Simulation summary

compound  symmetry  functional  result  measured
Ra2HfWO6  I4/mmm  HSE06 hybrid DFT  magnetic moment 0.00 Bohr magnetons per atom  -
Sc2Mg3Zn7  P-3m1  r2SCAN meta-GGA  density ρ 5.04 g cm⁻³; signed distance to the hull of all other phases (positive above) 22 meV atom⁻¹; atomization energy per atom 2.22 eV atom⁻¹; electronic density of states at the Fermi level N(E_F) 0.51 per eV per atom  -
Pb2TiVO6  I4mm  r2SCAN+U  magnetic moment 0.00 Bohr magnetons per atom  -
Fe2B  Fddd  GGA-PBE  formation energy from the elements -0.31 eV atom⁻¹  Fe2B (tetragonal, I4/mcm): formation enthalpy -71.2 kJ/mol, or -0.246 eV/atom
Ca2ZnAs2  Ibam  GGA-PBE  cell volume per atom 24.1 Å³ per atom  -
Tl4GaCl5  R-3m  GGA-PBE  density ρ 5.29 g cm⁻³; atomization energy per atom 2.76 eV atom⁻¹  -
Cs2KScCl6  R3  r2SCAN+rVV10  cell volume per atom 34.1 Å³ per atom  -
BaIn2Te4  I422  HSE06 hybrid DFT  calculated minimum vertical gap between the valence and conduction bands 1.92 eV  -
PaAl3  P63/mmc  r2SCAN meta-GGA  density ρ 6.67 g cm⁻³; signed distance to the hull of all other phases (positive above) -12 meV atom⁻¹; atomization energy per atom 4.57 eV atom⁻¹; electronic density of states at the Fermi level N(E_F) 0.94 per eV per atom  -
Hf2Ru3RhSi2  Pn-3m  GGA-PBE  density ρ 11.39 g cm⁻³; signed distance to the hull of all other phases (positive above) 60 meV atom⁻¹; atomization energy per atom 6.73 eV atom⁻¹; electronic density of states at the Fermi level N(E_F) 0.55 per eV per atom  -
KFeP  P4/nmm  r2SCAN meta-GGA  signed distance to the hull of all other phases (positive above) -34 meV atom⁻¹  -
Mn3As2  P-3m1  r2SCAN meta-GGA  density ρ 5.62 g cm⁻³; atomization energy per atom 3.49 eV atom⁻¹; electronic density of states at the Fermi level N(E_F) 0.063 per eV per atom  -
ZnMnSbF7  P1  r2SCAN+rVV10  cell volume per atom 13.0 Å³ per atom  -
Li4BeP2  Pmm2  LAK  cell volume per atom 13.2 Å³ per atom  -
Tl2PdCl6  Fm-3m  GGA-PBE  formation energy from the elements -0.77 eV atom⁻¹  -
barium magnesium orthosilicate  P63  r2SCAN meta-GGA  cell volume per atom 15.1 Å³ per atom  -
LiFeF4  P21/c  r2SCAN meta-GGA  highest magnetic moment on any atom 3.95 Bohr magnetons; magnetic polarization J 0.00 T; energy gain of the FM state over the most stable alternative spin configuration -82 meV per magnetic atom  -
BaCu2TiS4  Pma2  GGA-PBE  cell volume per atom 24.3 Å³ per atom  -
Mg2CoNi3  P63/mmc  GGA-PBE  highest magnetic moment on any atom 1.29 Bohr magnetons; magnetic polarization J 0.29 T; Fermi-level spin polarization magnitude 34 %; energy gain of the FM state over the most stable alternative spin configuration 19 meV per magnetic atom  -
CdMnO3  Fd-3m  GGA-PBE  formation energy from the elements -1.30 eV atom⁻¹  -
(POBr3)2(Br2)  P-1  r2SCAN+D4  density ρ 3.29 g cm⁻³; signed distance to the hull of all other phases (positive above) 37 meV atom⁻¹  -
AgFeF4  R-3  r2SCAN meta-GGA  magnetic moment 0.00 Bohr magnetons per atom  -
BaNb4O6  P4/mmm  r2SCAN meta-GGA  density ρ 6.96 g cm⁻³; signed distance to the hull of all other phases (positive above) -3 meV atom⁻¹; atomization energy per atom 6.74 eV atom⁻¹; electronic density of states at the Fermi level N(E_F) 0.21 per eV per atom  -
Cs2LiCo3F12  R-3m  r2SCAN meta-GGA  formation energy from the elements -2.57 eV atom⁻¹  -